DFT results

DFT-PBE gives TiTaRuPt in Pmmm a ΔHf of -0.57 eV atom⁻¹.
PBE+D2 gives VSi in Pnma (remark: doubtful: it includes the strain energy of another functional's geometry) a ΔHf of -0.46 eV atom⁻¹.
PBE+D3(BJ) gives TaWAs₂Cl₂ in P6̄m2 a ΔHf of -0.08 eV atom⁻¹.
MACE-MPA-0 (machine-learned potential) gives SrCaRu2O6 in Amm2 a ΔHf of -1.92 eV atom⁻¹.